Calculated properties

* potassium hafnium tantalum carbide (KHf2Ta7C9) (#123): r²SCAN bulk modulus 187 GPa
* InGaSbAs (#156): r2SCAN+rVV10 bulk modulus 57 GPa
* silver magnesium tin telluride (Ag2Mg7SnTe10) (#3): r2SCAN+rVV10 bulk modulus 39 GPa
* Ho2CrO6 (C2/c): r²SCAN bulk modulus 134 GPa
* yttrium aluminum oxide (Y3AlO6) (#36): r2SCAN+rVV10 bulk modulus 157 GPa
* C2H6ON2 (#14): r2SCAN+rVV10 bulk modulus 18 GPa
* PbTiGe4O12 (#162): r2SCAN+rVV10 bulk modulus 223 GPa
* Th2TiN4 (Cmce): r²SCAN bulk modulus 205 GPa
* MgAl2Te2S2 (C2): r2SCAN+rVV10 bulk modulus 39 GPa
* Cs5TlTa5VF36 (#2): r²SCAN bulk modulus 15 GPa
* CsKPbTiO4 (#146): r²SCAN bulk modulus 32 GPa
* Cs3VO3(O2) (#8): r²SCAN bulk modulus 25 GPa
* KZr2CO2 (#164): r²SCAN bulk modulus 140 GPa
* Sr3SiO5 (#130): r²SCAN bulk modulus 63 GPa
* LaGe30MoTe32 (#160): r2SCAN+rVV10 bulk modulus 36 GPa
* Y2MgGeO6 (#146): r²SCAN bulk modulus 127 GPa
* dimorphite (As4S3) (Pnma): r2SCAN+rVV10 bulk modulus 12 GPa [experiment: bulk modulus 17 GPa (β, 298 K, isothermal)]
* iron telluride (FeTe) (#67): r²SCAN bulk modulus 16 GPa
* alpha-CrPO4: r²SCAN bulk modulus 122 GPa
* potassium zinc telluride (K2Zn5Te6) (#115): r2SCAN+rVV10 bulk modulus 40 GPa
* rhodium platinum germanide (RhPtGe4) (#123): r²SCAN bulk modulus 137 GPa
* Ni(IO3)2 (Pa-3): r2SCAN+U bulk modulus 35 GPa
* sodium tantalum niobium oxide (NaTaNb12O33) (#38): r²SCAN bulk modulus 75 GPa
* Ti8MoC6Sb2 (#7): r²SCAN bulk modulus 165 GPa
* Pt15TcPS15 (#1): r²SCAN bulk modulus 158 GPa
* magnesium iridium germanide (Mg2IrGe) (#194): r²SCAN bulk modulus 112 GPa
* lithium manganese iron oxide (LiMnFeO4) (#91): r2SCAN+U bulk modulus 136 GPa
* NaY2OF5 (#119): r²SCAN bulk modulus 90 GPa
* europium cobalt phosphide (EuCo2P2) (#139): r²SCAN bulk modulus 87 GPa
* NiMn3Ge4O16 (Immm): r2SCAN+U bulk modulus 251 GPa
* BiSbO3 (#62): r2SCAN+D4 bulk modulus 31 GPa
* Ac3Ni4Rh2B6C3 (#139): r²SCAN bulk modulus 168 GPa